Computed values

Within HSE06, Hf-site Si adjacent to Hf-site Zr in baddeleyite-type HfO2 (charge +1, spin 1/2, about C1 symmetry, nucleus: O with 3 Hf at 2.07 to 2.18 Å and 1 O at 2.18 Å, with the most spin) is found to have a ¹⁷O isotropic hyperfine coupling constant of -73.8 MHz, a ¹⁷O anisotropic HFCC A_aniso (A∥ = A_iso + 2A_aniso) of -81.3 MHz, a ¹⁷O quadrupole coupling constant of -7.32 MHz, an EFG asymmetry (Vxx − Vyy)/Vzz of 0.04, a net spin within the atom's Voronoi cell of 0.498 electrons and a s contribution to the site's PAW-sphere spin magnetisation of 0.012 electrons.

The recoil ejection of SiCl(NH2) from the surface of HCl-modified (3.4 nm⁻²) reconstructed a-Si3N4 surface with NH2 and NH (recoil group: whole SiCl(NH2), direction: outward normal, Si-N bonds to surface: 2, depth of group's Si below highest atom: 1.89 Å, cell: 1.16 nm², temperature: 0 K) was studied in r2SCAN molecular dynamics (remark: not checked against measurements; a weaker kick already tears the group apart; a learned potential made the glass; the threshold for a recoil of one of its atoms alone could be quite different), where its minimum recoil energy for ejection equals 17.3 eV and its threshold recoil energy divided by the unrelaxed removal energy equals 2.13.

The etch step *ZnF + *O + HF(g) + HF(g) → *ZnF-F + *O-H + HF(g), where F is shared with Zn and Zn (HF splitting its H-F bond over ZnF and O, with a second HF as the proton's relay) on wurtzite-phase ZnO(10-10) after fluorination, at 11.9 F per nm² (initial-state d(Zn–O) = 1.88, 1.93, 1.99 Å, d(Zn–F) = 2.05 Å, 1.34 nm² surface cell) was studied in r2SCAN+rVV10 (remark: the saddle covers only a later part of the step; the saddle may be that of another motion; the surface is metastable, as it has a lower form), where its dipole change Δμ per cell along the outward surface normal (TS minus starting surface) equals -0.10 e Å.

One impact of a neutral 25 eV Ar atom on α-cristobalite SiO2 (101) with 4.9 Q3 silanols/nm², after 2.5 HF/nm² was added (incident along the surface normal, aim point 0.1 Å from the topmost Si, trajectory 0.65 Å from F (0.4 Å above the top) and 0.10 Å from Si (1.1 Å below the top), T = 0 K, depth measured down from the topmost host atom (negative above)) was studied in r2SCAN molecular dynamics (remark: the total energy wasn't well conserved; one trajectory, not a mean), where its ΔE_pot at 562.6 fs equals 5.14 eV.

Within ωB97M-V/SMD//B3LYP-D4, the rupture of the Si–N linkage of Si(NH2)(OH)2–NH2 (a molecular model of silicon nitride) by H3PO4 and H3O⁺ acting together in water (associative mechanism, 3 additional explicit waters, preformed etchant complex at 1 mol/L) (remark: this method missed its lab check; ωB97M-V's Si-N barriers are far below those from measured etch rates) is found to have an electronic part (gas phase) of the Gibbs activation barrier at 25 °C of 56.4 kJ mol⁻¹, a solvation contribution to the Gibbs free energy of activation (implicit solvent, 25 °C) of 1.7 kJ mol⁻¹, a zero-point component ΔE_ZPE of the Gibbs activation energy at 25 °C of -17.6 kJ mol⁻¹, a thermal enthalpy term ΔH‡_therm of the Gibbs energy of activation at 25 °C of 4.7 kJ mol⁻¹ and a −TΔ‡S (25 °C) of -11.2 kJ mol⁻¹.

Within rev-vdW-DF2, SiH2I2(a) → SiHI2(a) + H(a) on Si-terminated TaSi2(10-12) predosed to a coverage of 17.7 Ta atoms/nm² (A = 1.53 nm²) (remark: this method missed its lab check on clean surfaces' barriers; the layer has a lower arrangement that the search missed; the surface itself rearranges; only an estimate, as no saddle converged; a reactant or product has no intact minimum) is found to have an apparent activation energy relative to the gas-phase reactant of -0.83 eV.

Within PBEsol ΔSCF on HSE06 geometries, an O atom (bonded to 1 Si at 1.70 Å, 1 Ga at 1.99 Å and 1 In at 2.14 Å; bonded to the added Si; 3.3 Å into the amorphous InGaZn4O7 from the interface) at Si on Zn's site with added H (charge +3; 3.7 Å into the amorphous InGaZn4O7 from the interface) in a stack of non-crystalline HfO2 layer over a non-crystalline InGaZn4O7 underlayer (remark: atoms' shifts narrowly missed their lab check; one small model of the interface; includes a wider rearrangement of the stack) is found to have a core-level shift (CLS) of O 1s from its mean binding energy inside the pristine (defect-free) amorphous InGaZn4O7 of 1.85 eV, an initial-state term of the O 1s XPS chemical shift, measured from the mean peak position within the amorphous InGaZn4O7 layer of the model without the defect of 1.36 eV and a screening contribution to the O 1s binding-energy shift with respect to the average inside the a-InGaZn4O7 without the defect of 0.49 eV.

Within DD-PBE0, O_i in amorphous InGaZnO4 generated with a cooling rate of 3 K/ps (site average) (remark: a learned potential made the glass; not checked against measurements; it may sooner change its charge at most sites; a lower hop is often missed) is found to have a lowest single-hop barrier (charge 0, the O-O bond passes to another pair of O) of 1.39 eV.

Within ωB97M-V//ωB97X-D3(BJ), gaseous Co(tBu-dad)2 (name: bis(1,4-di-tert-butyl-1,4-diazabutadiene)cobalt) (remark: spin-contaminated) is found to have a N(2p) character of the hole left by vertical ionisation of 47 %, a C(2p) character of the hole left by vertical ionisation of 43 %, a Co(3d) character of the hole left by vertical ionisation of 5 % and a r_rms of the orbital vacated on vertical ionisation of 1.9 Å.

an isolated slab with 6 metal-atom layers built from bulk ferroelectric Pca21 ZrO2 in the (100) orientation (spontaneous polarization along c, 1×2 cell, bare surfaces, 1 Zr replaced by Hf per 51 Å² cell, dopants in the outermost cation plane) was studied in r2SCAN on r2SCAN+rVV10 geometries (remark: not checked against measurements; the doped film is only metastable), where its solution energy (taking up monoclinic HfO2 and giving off monoclinic ZrO2) equals 0.097 eV per Hf and its doping-induced change in the vacuum level difference (dopant-side surface minus opposite surface) equals 0.05 eV.

Within PBEsol, a charge-neutral 180° domain wall in single-layer PbGeSe2 of the SnS type, Ge and Se above and Pb and Se below (initial guess with the wall lying between two rows, two walls every 10 cells) (remark: not checked against measurements; the wall may be at a saddle, and functionals differ widely) is found to have a domain wall formation energy (< 0 when stripe domains are lower in energy) of 35.95 meV/Å, a domain-wall width from the steepest row-to-row gradient of 4.0 Å and a maximum polar displacement within a domain as a fraction of the single-domain value of 1.01.

Within HSE06 on r2SCAN geometries, an O atom (neighbours In at 2.08 Å (which has 4 O), In at 2.21 Å (5 O), In at 2.32 Å (6 O), In at 2.34 Å (4 O); 3.19 Å from the defect) at an O vacancy holding one H (charge 0; as H on metal; the missing O was bonded to 1 In and 3 Zn; nearest metals Zn at 2.0 Å, Zn at 2.0 Å, In at 2.2 Å, Zn at 2.8 Å and In at 3.0 Å) in a-In–Ga–Zn–O with cation ratio In:Ga:Zn = 3:1:1 (remark: not checked against measurements; a learned potential made the glass; it may ionize in a larger cell; this form is never the stable one in HSE06) is found to have a contact hyperfine parameter for O-17 of -132 MHz, a principal value of A(¹⁷O) with the smallest magnitude of -111 MHz, an oxygen-17 principal hyperfine parameter A of intermediate magnitude of -111 MHz and a principal value of A(¹⁷O) with the largest magnitude of -174 MHz.

Within r2SCAN ΔSCF on r2SCAN+rVV10 geometries, a C atom (in C4CoO4; bonded to O and Co; C-O 1.14 Å, C-Co 1.78 Å; one of 4 alike) of reacted Co2(CO)8 (split into 2 × C4CoO4 (on Co and Si)) on (111)-oriented CoSi2 with a bare surface ending in the atomic planes Si, Co, Si (surface concentration Γ = 0.91 nm⁻²) (remark: not checked against measurements; other products may be lower) is found to have a core-level C 1s binding-energy shift (relative to C bonded to O and Co in gaseous Co2(CO)8, a mean over 6 such atoms, after adding the adsorbate-free surface's work function) of -1.87 eV, an initial-state part of the C 1s shift (relative to C bonded to O and Co in gaseous Co2(CO)8, a mean over 6 such atoms, after adding the adsorbate-free surface's work function) of 0.31 eV and a final-state (screening) part of the C 1s shift (relative to C bonded to O and Co in gaseous Co2(CO)8, a mean over 6 such atoms, after adding the adsorbate-free surface's work function) of -2.18 eV.

MoO2I2(ads) → MoO2I(ads) + I(ads) on Mo(321) at a Si precoverage of 5.4 nm⁻² (A = 1.11 nm²) was studied in harmonic transition-state theory on optB88-vdW//rev-vdW-DF2 (remark: the same calculation in rev-vdW-DF2 missed its lab check on clean surfaces' barriers; it may split as it lands; may be too fast, as any rise to the separated fragments isn't counted), where its lg(k_fwd/s⁻¹) at 200 °C equals 9.6, its lg(k_fwd/s⁻¹) at 300 °C equals 10.1 and its lg(k_fwd/s⁻¹) at 400 °C equals 10.4.

freestanding 1T-ZrS2 monolayer with one In adatom was studied in r2SCAN+rVV10 (remark: depends on the cell's size; not checked against measurements), where its E^f[X^0] with μ_In fixed at bulk elemental In equals 0.13 eV.

the decomposition of surface-bound SiHCl3 to surface-bound SiCl3 and H on Si-terminated MnP-type RhSi(011) (b < a < c) bearing a Rh precoverage of 20.2 per nm² (A = 1.58 nm²) was studied in harmonic transition-state theory on rev-vdW-DF2 (remark: this method missed its lab check on clean surfaces' barriers; the path may rise further; only an estimate, as no saddle converged; may be too fast, as any rise to the separated fragments isn't counted; further bonds break past the saddle), where its log10 of the reactive sticking coefficient at 300 °C equals 0.0.